First-principles data

Compound  Space group  System  Functional  Result
AsPSnZn  No. 24  lead at the tin position, with 10% lead  GAM  calculated largest gap near E_F 0.292 eV; calculated ε(lowest unoccupied) − ε(highest occupied) 0.292 eV
BaSeTe  No. 44  (010) facet, t_film = 11.0 Å  r²SCAN  calculated energy band gap 0.0 eV